First-principles data

crystal  space group  theory  energy of mixing ΔE<sub>mix</sub> (reference states: Pd<sub>5</sub>In and Pd<sub>5</sub>Cd, both in space group Cmmm) [meV per atom]
Pd<sub>10</sub>CdIn intermetallic  C2/m  OFR2  -2.465